Computed values

At the GGA-PBEsol level, an indium-on-platinum substitution ($\mathrm{In_{Pt}}$) (site 3 of 4) in a sheet of ordered PtS$_{0.75}$Se$_{1.25}$ (1 in 12) (remark: doubtful) shows a work function φ of 5.57 eV.
According to HSE, ordered Cd$_{0.5}$Hg$_{0.5}$S(10$\bar{1}$0) in R$\bar{3}$m (7.1 Å film) has a VBM depth below vacuum of 5.67 eV.
At the HSE level, HfGe$_{2}$BiO$_{8}$(1 0 0) in I$\bar{4}$m2 (6.8 Å film) shows a theoretical energy gap of 0.00 eV.
At the PET-OMat-S (machine-learned potential) level, YCo2Ge2 in I4/mmm shows a heat of formation of -0.61 eV/atom.
At the r²SCAN level, Ag$_{2}$Cu$_{5}$(10$\bar{1}$1) in R$\bar{3}$m (11.5 Å film) shows a surface energy of 1.12 J m⁻².
At the r²SCAN level, a platinum-on-iridium substitution ($\mathrm{Pt_{Ir}}$) in VIrAl$_{2}$ in Fm$\bar{3}$m (1 in 8) shows a DOS near E$_{F}$ (about ±0.4 eV) of 0.383 states/eV per atom, a spin polarisation near the Fermi level of 45.67 %, a M$_{tot}$ per cell of 22.92 Bohr magnetons and a maximum atom-resolved spin moment of 2.394 Bohr magnetons.
At the HSE level, a cadmium-on-zinc substitution ($\mathrm{Cd_{Zn}}$) in LaAuZnAs$_{2}$ in P3m1 (1 in 9) shows a substitutional energy of 0.01 eV.
At the GGA-PBEsol level, a silicon-on-antimony substitution ($\mathrm{Si_{Sb}}$) in SrMn$_{2}$Sb$_{2}$ in P$\bar{3}$m1 (1 in 12) (remark: doubtful) shows a M$_{tot}$ per cell of 0.111 Bohr magnetons and a maximum atom-resolved spin moment of 3.783 Bohr magnetons.
According to PBEsol+D3, the (110) surface of Ag2CdSiS2Se2 in Fmm2 (8.5 Å film) has a theoretical smallest valence-to-conduction band gap at the same k-point of 0.352 eV.
At the GGA-PBEsol level, a palladium-on-cobalt substitution ($\mathrm{Pd_{Co}}$) in ErCoIn$_{5}$ in P4/mmm (1 in 4) (remark: doubtful) shows a substitutional energy of -1.30 eV.
According to PBE0, an arsenic-on-sulfur substitution ($\mathrm{As_{S}}$) (site 2 of 2) in Cd$_{3}$Zn$_{3}$S$_{2}$Se$_{4}$ in Cm (1 in 6) has a theoretical widest gap in the density of states around E$_{F}$ of 1.214 eV, a M$_{tot}$ per cell of 1 Bohr magnetons and a maximum atom-resolved spin moment of 0.282 Bohr magnetons.
At the r²SCAN level, Pt2TeSe in P-6m2 shows an atomic volume of 20.3 A^3/atom.
According to vdW-DF2, the (110) surface of IrPt8 in I4/mmm (5.9 Å film) has a theoretical energy gap of 0.00 eV.
At the GGA-PBEsol level, a neutral oxygen vacancy defect ($\mathrm{Va_{O}}$) (next to 1 Mo and 1 V) in TiV$_{2}$MoO$_{10}$ in P4 (28-atom cell) (remark: doubtful: the moment doesn't fit the electron count, so bands are partly filled on this k-mesh) shows a theoretical widest gap in the density of states around E$_{F}$ of 1.069 eV and a theoretical energy of the lowest unoccupied state relative to the highest occupied state of 0.000 eV.
According to GGA-PBEsol, LaTi$_{2}$Ga$_{4}$(1 0 0) in I4/mmm (10.3 Å film) has a work function φ of 4.35 eV.
According to GGA-PBEsol, AuCu$_{5}$(1 0 0) in Cmmm (11.0 Å film) has a work function φ of 4.80 eV.